{"compound": "Al₃AuY₃Ge₂", "space_group": "P6̄2m, No. 189", "method": "r²SCAN", "resistivity × MFP, worst axis [×10⁻¹⁶ Ω m²]": 32.5}